Calculated properties

At the ωB97M-V/C-PCM//B3LYP-D4 level, the aqueous cleavage of the Si-O bond of Si(CH3)3-OSi(OH)3 (a cluster model of a silylated oxide or low-k film) by NH2OH (by its O) (microsolvated by 3 additional H2O, c(etchant) = 1 mol/L, direct path without an adduct) (remark: this method missed its lab check; a lower path may exist) shows a Gibbs energy barrier at 25 °C (largest rise from the reactants or any minimum reached first) of 145.4 kJ/mol and a log10 of the Eyring rate per bond in s⁻¹ (25 °C, 1 mol/L of etchant) of -12.7.
At the r2SCAN ΔSCF on r2SCAN+rVV10 geometries level, a C atom (in C3H7Cl2HfO; bonded to 3 H and C; one of 2 alike) of the adsorbed product of the step O-HfCl3* + iPrOH → O-HfCl2(OiPr)* + HCl (earlier: HfCl4 binds at O-H and loses Cl as HCl) on α-cristobalite SiO2(101) with 4.9 single silanols per nm² (coverage 0.61 per nm²) (remark: not checked against measurements; the product may have lower forms) shows a core-level C 1s binding-energy shift (relative to C bonded to 3 H and C in gaseous iPrOH) of -0.56 eV, an initial-state part of the C 1s shift (relative to C bonded to 3 H and C in gaseous iPrOH) of 0.35 eV and a final-state (screening) part of the C 1s shift (relative to C bonded to 3 H and C in gaseous iPrOH) of -0.91 eV.
At the r2SCAN level, Mg on the Al site at the Σ3 (112)[11̄0] symmetric tilt grain boundary of CsCl-type NiAl (solute coverage of 2.49 nm⁻²) shows a shortest Mg-Ni distance of 2.51 Å, a shortest Mg-Al distance of 2.62 Å, a Bader charge of the Mg solute of 1.58 e and an expansion normal to the boundary, relative to the clean one of 0.04 Å.
At the HSE06 ΔSCF on r2SCAN+rVV10 geometries level, a Si atom (in C6H16NSi; bonded to 2 H and N, and to O of the surface) of reacted SiH3(NiPr2) (split into C6H16NSi (on Al and O) and H (on Al)) on clean (0001) face of Al₂O₃ in the alpha phase (adsorbate coverage of 0.73 per nm²) (remark: its lab check passed, but had no case like this; other products may be lower) shows a core-level Si 2p3/2 binding energy (from the vacuum level of the adsorbate-free surface, calibrated to one measured line) of 107.13 eV.
According to LDA, wurtzite AlN with 25% Mg and 8.33% W on the cation sublattice (no applied stress, one SQS realization with cell contents Al₃₂Mg₁₂W₄N₄₈) (remark: the same calculation in r2SCAN+rVV10 missed its lab check; the gap is narrow, which makes responses unsure) has an electromechanical coupling kt² of 14.5 %.
According to HSE06 on r2SCAN geometries, an O atom (bonded to 2 In and 1 Ga; 3.17 Å from the defect) at interstitial H (charge -1; as H on metal; nearest metals Ga at 1.7 Å, In at 2.3 Å, Ga at 2.5 Å, In at 2.8 Å and In at 3.1 Å) in a-In-Ga-O (cation ratio In:Ga = 1:5) (remark: such values missed their lab check; a learned potential made the glass; usually not the lowest form at this charge) has a quadrupole coupling C_Q of ¹⁷O of 6.07 MHz.
At the r2SCAN level, a Zn atom (bonded to 4 O at 1.95 to 2.09 Å) in low-density a-InGaZnO₄ (ρ = 4.75 g/cm³) (melt-quench model no. 5, without defects) (remark: such values missed their lab check; a learned potential made the glass) shows a quadrupole coupling C_Q of ⁶⁷Zn of 22.9 MHz and a field-gradient asymmetry η of 0.28.
At the rev-vdW-DF2 level, an adatom of Ge on free-standing monolayer GeSe (puckered) shows a most stable charge with Fermi level in mid gap of 0.00 e.
At the ωB97X-D3(BJ) level, gaseous Zr(OEt)⁺ (triplet, cation of: ethoxozirconium) shows a Hirshfeld charge on the Zr atom of 0.98 e, a Hirshfeld charge on the ethoxo ligand of 0.02 e, a Hirshfeld spin population on the Zr atom of 1.98 and a Hirshfeld spin population on the ethoxo ligand of 0.02.
According to PBEsol (partly with r2SCAN force constants) + T-matrix and Boltzmann transport, molybdenum at the gallium position in zinc-blende GaAs (charge state -1, free-carrier scattering neglected, defect concentration 1 × 10²⁰ cm⁻³) (remark: the same calculation in r2SCAN missed its lab check on dopants that give free carriers; the defect's scattering is probably a little low; the change in the bonds probably reaches beyond the atoms calculated; from a small supercell, whose images affect the defect strongly; sensitive to a small gap between the defect's levels) has a lattice thermal conductivity at 200 K of 41.9 W/(m K), a lattice thermal conductivity at 400 K of 21.2 W/(m K) and a lattice thermal conductivity at 600 K of 13.9 W/(m K).
At the ωB97X-D3(BJ) level, gaseous Mg(NH2)(NEt2)⁻ (doublet, anion of: amido(diethylamido)magnesium) shows a shortest Mg-N distance (center to ligand) of 1.959 Å, a longest Mg-N distance (center to ligand) of 1.987 Å and a N-Mg-N angle of 127 degrees.
At the BEEF-vdW on rescaled rev-vdW-DF2 geometries level, inward diffusion of H at the Nb(110) surface (1.6 H atoms/nm², from its most stable site on the surface to that up to 2.15 Å deep) shows an overall barrier (without zero-point energy) of 0.94 eV.